Simulation summary

LaPdRh3Hg in R3m was studied in BEEF-vdW, where its calculated band gap equals 0.00 eV.